Calculations on a Ga atom (bonded to 5 O; 2.62 Å from the defect) at interstitial H (charge +1; as a hydroxyl; nearest metals Ga at 2.4 Å, Ga at 2.5 Å, In at 2.5 Å, Ga at 2.6 Å and In at 2.8 Å) in amorphous In-Ga oxide (In:Ga = 1:2) with LAK on r2SCAN geometries (remark: such values missed their lab check; a learned potential made the glass) yield a ⁷¹Ga quadrupolar coupling constant C_Q of -8.6 MHz. With r2SCAN+rVV10, we obtain for the reaction Si-O + H2S → Si-SH + H-O of one molecule with one Si-O bond in organosilicate glass (SiCOH) with CH3/Si = 1/3 (Si30C10O55H30 model) (after reaction at a typical 1.62 Å bond between the Si under attack (4 O neighbors) and the leaving O (2 Si neighbors, bond angle 136°)) (remark: the glass is a bond-switching model) an atoms-in-molecules (AIM) charge on the Si undergoing attack of 3.12 e, a Bader charge of the leaving oxygen of -1.47 e, a QTAIM charge of the molecule's S atom of -0.59 e and an atoms-in-molecules (AIM) net charge of the transferred hydrogen of 0.66 e. With G0W0@ωB97X-D3(BJ)//ωB97X-D3(BJ), we obtain for gaseous Ru(allyl)(CO)3 (name: (allyl)tricarbonylruthenium) (remark: not checked against measurements) a binding energy of occupied level 13, counted from the highest, with levels of like energy grouped of 16.6 eV, a binding energy of occupied level 14, counted from the highest, with levels of like energy grouped of 18.7 eV, a binding energy of occupied level 15, counted from the highest, with levels of like energy grouped of 18.9 eV, a binding energy of occupied level 16, counted from the highest, with levels of like energy grouped of 22.0 eV, a binding energy of occupied level 17, counted from the highest, with levels of like energy grouped of 25.5 eV and a binding energy of occupied level 18, counted from the highest, with levels of like energy grouped of 34.6 eV. With r2SCAN+rVV10, we obtain for a Ge DB (Ge_2Si back-bonded) near SiO2/relaxed Si0.25Ge0.75(001) (0.5 Å into the Si0.25Ge0.75 from interface 2, total charge 0, reaction: Ge-H + H2O → Ge-OH + H2) (remark: one path at one site in one model; the products have a lower arrangement; not checked against measurements) an EFS relative to isolated neutral passivated site + H2O(g) of 0.55 eV. With r²SCAN, we obtain for a Zn atom (bonded to 5 O; 2.86 Å from the defect) at an O vacancy with one H 2.7 Å away (charge -1; as H on metal; the missing O was bonded to 1 In and 2 Zn; the metals nearest to the vacant site are Zn at 1.2 Å, Zn at 1.8 Å, In at 2.3 Å, Ga at 2.9 Å and Ga at 2.9 Å) in non-crystalline InGaZnO4 (remark: not checked against measurements; a learned potential made the glass; metals trap two of the electrons, and in HSE06 such forms are almost never as stable as charge +1; without the cell's charged background, about 0.2 eV higher per unit of positive charge; with the core hole its sign may differ) a Zn 1s BE shift (initial state only) vs. mean Zn BE of the defect-free film of -0.15 eV and an initial-state ΔBE(Zn 1s) vs. the same atom without the defect of -0.02 eV. Calculations on the encounter complex of IrCl(CO)2 and HI en route to the oxidative-addition product IrHClI(CO)2 in the gas phase (spin singlet) with ωB97X-D3(BJ) yield an entropy change from the isolated reactants at 298 K and 1 bar of -141.5 J/(mol K) and a sum of Hirshfeld charges on the atoms of the first reactant of -0.30 e. With rev-vdW-DF2, we obtain for SiH2CH3 adsorbed on Ru/Si-terminated CsCl-type RuSi(110) precovered with 16.5 Ru per nm² (0.97 nm² cell) (remark: this method missed its lab check on clean surfaces; the program warned about an electronic state) a ΔEf (vs. CH4(g), SiH4(g), H2(g)) of -2.05 eV and an adsorption energy relative to that on the clean surface (positive = destabilized) of -0.89 eV. With G0W0@ωB97X-D3(BJ)//ωB97X-D3(BJ), we obtain for gaseous Li(dmae) (name: (2-dimethylaminoethoxo)lithium) (remark: not checked against measurements) a binding energy of occupied level 2, counted from the highest, with levels of like energy grouped of 8.1 eV, a binding energy of occupied level 3, counted from the highest, with levels of like energy grouped of 9.9 eV, a binding energy of occupied level 4, counted from the highest, with levels of like energy grouped of 12.1 eV, a binding energy of occupied level 5, counted from the highest, with levels of like energy grouped of 12.4 eV, a binding energy of occupied level 6, counted from the highest, with levels of like energy grouped of 12.7 eV and a binding energy of occupied level 7, counted from the highest, with levels of like energy grouped of 13.8 eV. With rev-vdW-DF2, we obtain for surface reaction SiCl3OH* → SiCl3* + OH* over Si-terminated tetragonal WSi2(112) pre-covered by 12.9 O atoms per square nanometre (1.24 nm² surface supercell) (remark: this method missed its lab check on clean surfaces' barriers; the surface itself rearranges; the layer rearranges into a higher form than its reference, and a lower one may exist; may include a further rebuilding of the surface; only an estimate, as no saddle converged) an Ea of the reverse step, with the products adsorbed apart as the reference of 1.94 eV. Calculations on an O atom (bonded to 1 In, 1 Ga and 2 Zn; 3.05 Å from the defect) at interstitial H (charge -1; as H on metal; nearest metals Ga at 1.6 Å, In at 1.9 Å, Ga at 2.9 Å, In at 3.3 Å and Ga at 3.4 Å) in amorphous In-Ga-Zn oxide (In:Ga:Zn = 2:3:1) with r²SCAN (remark: such values missed their lab check; a learned potential made the glass; usually not the lowest form at this charge; includes a lasting rearrangement of the glass) yield a nuclear quadrupole coupling constant C_Q of ¹⁷O of -2.51 MHz and an asymmetry parameter η of the electric field gradient tensor of 0.74. With r²SCAN, we obtain for S on the Ru site at the coincidence interface between RuAl(110) and O-terminated α-quartz SiO2(0001) (solute at an Ru site, 2.4 Å from the interface plane, 1.26 nm² of interface per solute atom, matching 10:6 surface unit cells, rotated 0°, SiO2 at 1.1% and -1% strain) (remark: not checked against measurements; an idealized interface, with no sites tried inside the SiO2; the partner has distorted; may not be fully relaxed; the host has moments that may be an artifact; the interface was relaxed in a higher electronic state) a segregation energy E_seg (zero: solute substituting in bulk RuAl, negative: bound) of -2.73 eV. Calculations on an O atom (of a hydroxyl; neighbours Ga at 1.98 Å (which has 4 O), Zn at 2.25 Å (5 O), In at 2.29 Å (6 O); H at 0.975 Å; 0.97 Å from the defect) at interstitial H (charge +1; as a hydroxyl; nearest metals Ga at 2.4 Å, Zn at 2.6 Å, Zn at 2.7 Å, In at 2.7 Å and Ga at 3.0 Å) in non-crystalline In–Ga–Zn oxide with [In]:[Ga]:[Zn] = 2:1:3 with r2SCAN with a full core hole (remark: such values missed their lab check; a learned potential made the glass) yield an O K-edge NEXAFS onset shift referenced to the same atom without the defect of 1.46 eV and an O K-edge absorption centroid shift relative to the same atom without the defect of 0.52 eV. Calculations on substitutional Zn on the Ti site in amorphous Ti42C17N41 (avg. over sites) with r²SCAN (remark: not checked against measurements; a learned potential made the glass; some hops differ from the host atom's; sites were chosen for an easy hop of the host's atom) yield a solute–vacancy binding energy for an adjacent Ti vacancy (positive = attraction) of 0.19 eV. With rev-vdW-DF2, we obtain for an adsorbed H atom on Ir(211) in the presence of preadsorbed ethylcyclopentadienyl (2.2 nm⁻²) (1.82 nm² surface supercell) a net Bader charge of the adsorbate of -0.15 e, a change in surface work function after adsorption of 0.03 eV and a harmonic ν_max of the adsorbate of 2059 1/cm. With DD-PBE0 on r2SCAN+rVV10 geometries, we obtain for an anatase cell of 16 TiO2 units with boron replacing 1 of the titanium atoms and 1 H in the interstices (space group P1, fully optimized lattice, most stable atomic arrangement found) (remark: not checked against measurements) a theoretical bandgap energy of 3.57 eV. Calculations on an In atom (bonded to 5 O at 2.10 to 2.36 Å) in amorphous ternary oxide containing indium and zinc in a mole ratio of 5 to 1 (pristine, quenched model 6) with HSE06 on r2SCAN geometries (remark: such values missed their lab check, which had only other elements; a learned potential made the glass) yield a QCC C_Q for In-115 of -220 MHz. With GGA-PBEsol, we obtain for the band of the C-O stretch of CO bonded to Ru (the higher in wavenumber of 2 such; one mode per cell) at the reacting site after the step Ru(dmbd)(CO)3 → Ru(dmbd)(CO)2* + CO (dmbd = 2,3-dimethylbutadiene) on surface-hydroxylated α-Al2O3(0001) with bridge-bonded OH at an areal density of 15.3 nm⁻² (1.4 nm² supercell) (remark: such values missed their lab check in r2SCAN+rVV10; the product may have lower forms) a harmonic vibrational frequency of 1998 1/cm. With ωB97M-V/SMD//B3LYP-D4, we obtain for H3O⁺-assisted hydrolysis of SiF3–OSi(OH)3 (a cluster mimicking SiO2) at the Si–O bond in water (etchant 1 mol dm⁻³, 1 additional explicit solvent water, associative mechanism) (remark: this method missed its lab check; with so few waters the separated reactants lie too high, so the etchant seems too reactive) a ΔEel(separated reactants → product complex) of -4.3 kJ/mol. Calculations on the (C_B–Be_B) defect complex in hexagonal boron nitride (at the experimental lattice parameters, charge state 0) with r²SCAN yield a net atomic charge from Bader analysis for one N atom 0.7 Å from the center of the defect of -1.83 e, a net atomic charge from Bader analysis for one N atom 1.9 Å from the center of the defect of -1.81 e, a net atomic charge from Bader analysis for one N atom 2.0 Å from the center of the defect of -2.24 e, an average partial charge from Bader analysis of 2 boron atoms 2.2 Å away from the defect center of 2.21 e, a net atomic charge from Bader analysis for one N atom 2.6 Å from the center of the defect of -1.85 e and a net atomic charge from Bader analysis for one N atom 2.7 Å from the center of the defect of -2.25 e. With BEEF-vdW on rev-vdW-DF2 geometries, we obtain for an ordered monolayer of C6H6O (R-OH → RO* + ½ H2, R = phenyl) on clean TiN(100) surface (surface density 3.74 molecules per nm², 1 in each cell) (remark: this kind of calculation missed its lab check; such changes were mostly too negative) a ΔWF upon coating of 1.00 eV. Calculations on an ordered alloy with Sn on 1 of 8 In sites in InP (indium phosphide) in F-43m (neutral In7SnP8 supercell, space group F-43m, (111)[11-2] shear, all other stress components relaxed) with HSE06 on r2SCAN geometries (remark: on a coarse k-mesh that may miss the band edges) yield a HOMO–LUMO gap at the maximum r2SCAN stress (zero if the dopant introduces carriers) of 0.00 eV. Calculations on an F atom (bonded to C; one of 3 alike) of intact adsorbed CF4 on bare (0001) β-Si3N4 (at a coverage of 0.67/nm²) with PBEsol ΔSCF on r2SCAN+rVV10 geometries (remark: its lab check passed, but had no case like this; the surface is metastable, as it has a lower form; at best metastable, as a reacted form is lower; less sure, as electrons probably drifted into a level that the hole pulls down) yield a binding energy Eb of the fluorine 1s level with respect to the vacuum level of the surface without adsorbates (calibrated to one measured line) of 695.68 eV. With PBE0-D3(BJ)/SMD//B3LYP-D4 with no outer waters, we obtain for the aqueous conversion of [Ca(C6H6O7)(H2O)5] (dodecahedral, singlet, ligand bound by 1 alcohol OH and 2 carboxyl O, protonated at carboxyl O and coordinated alcohol O) to [Ca(C6H6O7)(H2O)6] (capped trigonal prismatic, singlet, ligand bound by 1 carboxyl O, protonated at alcohol O and carboxyl O) (balanced by liquid water; ligand, in any protonation state: citrate) (remark: not checked against measurements) a change in standard Gibbs free energy at 25 °C of 9.3 kJ/mol. With PBEsol ΔSCF on r2SCAN+rVV10 geometries, we obtain for an F atom (bonded to N of the surface) of reacted F2 (split into F (on N) and F (on Hf)) on amine-functionalized monoclinic HfO2(001) bearing 3.8 bridging NH2 and 3.8 bridging OH groups per square nanometer (at a coverage of 0.95/nm²) (remark: not checked against measurements; the surface is metastable, as it has a lower form; other products may be lower; less sure, as electrons probably drifted into a level that the hole pulls down) a F 1s core-level shift (CLS) from F bonded to F in the free F2 molecule of -5.42 eV. Calculations on a regular Zn atom (as a self-trapping site) near the interface of amorphous Al2O3 on amorphous InGaZn4O7 (3.5 Å into the amorphous InGaZn4O7 from interface 2, at a site bonded to 4 O) with TASK (remark: one site in one model; shallow levels aren't counted) yield a stable charge state across the a-InGaZn4O7 band gap of 0.00 e. With G0W0@ωB97X-D3(BJ)//ωB97X-D3(BJ), we obtain for gaseous AlMe(OAc) (name: (acetato)(methyl)aluminium) (remark: not checked against measurements) a binding energy of occupied level 1, counted from the highest, with levels of like energy grouped of 7.4 eV, a binding energy of occupied level 2, counted from the highest, with levels of like energy grouped of 10.7 eV, a binding energy of occupied level 3, counted from the highest, with levels of like energy grouped of 11.1 eV, a binding energy of occupied level 4, counted from the highest, with levels of like energy grouped of 12.1 eV, a binding energy of occupied level 5, counted from the highest, with levels of like energy grouped of 13.6 eV and a binding energy of occupied level 6, counted from the highest, with levels of like energy grouped of 13.8 eV. Calculations on SF6 adsorbate on a bare hexagonal La2O3(0001) slab (coverage 0.83 per nm², reacted: split into SF4 (on La) and 2 × F (on La), 2 S-F bonds opened) with rev-vdW-DF2//r2SCAN+rVV10 (remark: not checked against measurements; other products may be lower) yield an adsorption energy of the reacted state relative to the gas-phase molecule (negative if exothermic) of -1.71 eV. Calculations on Au_Ge in Ge (germanium) (at the measured lattice, charge -2, spin 1/2, about Cs symmetry, nucleus: Au with 4 Ge at 2.42 to 2.45 Å, part of the defect, 2.45 Å from the atom with the most spin) with DD-PBE0 on HSE06 geometries (remark: sensitive to the k-mesh) yield a Voronoi spin population of the atom of 0.152 electrons. With rev-vdW-DF2, we obtain for an ordered monolayer of the thiol C11H24S (R-SH → RS* + H*, R = undecyl, H* on a surface anion) on clean AlN(10-10) surface (remark: not checked against measurements; a small difference, which magnifies errors) a differential reaction energy per molecule from 2.59 to 3.24 molecules/nm² (negative = favorable) of -4.0 eV and a differential reaction energy per molecule from 3.24 to 4.32 molecules/nm² (negative = favorable) of -3.6 eV. With r2SCAN+rVV10, we obtain for a neutral Ge atom on Ga's site in GaAs (111)B (clean, 2x2 reconstruction) (surface cell area 1.66 nm²) (remark: this method missed its lab check; includes a rearrangement of the surface) a 6th-to-2nd-layer segregation energy, negative when segregation is favoured of -0.30 eV. With rev-vdW-DF2//r2SCAN+rVV10, we obtain for MeOH adsorbed on hydroxylated monoclinic ZrO2(-111), with 2.3 terminal OH, 2.3 bridging OH and 2.3 H2O per nm² (molecular adsorbate, areal density 0.75 nm⁻²) (remark: not checked against measurements) an adsorption energy, defined as E(adsorbate/surface) − E(surface) − E(free adsorbate) of -1.02 eV. Calculations on vanadium (V, which isn't a vacancy) on Ga's site in GaAl7N8 in Cm (an ordered alloy) with HSE06 (remark: less sure for a partly filled d or f shell; the host's gap may be too narrow; this method missed its lab check) yield a charge-state transition level (2+/+) referenced to the VBM of 1.27 eV, a charge-state transition level (2+/+) under the CBM of 3.96 eV, a charge-state transition level (+/0) referenced to the VBM of 2.25 eV, a charge-state transition level (+/0) under the CBM of 2.98 eV, a charge-state transition level (0/-) referenced to the VBM of 4.63 eV and a charge-state transition level (0/-) under the CBM of 0.60 eV.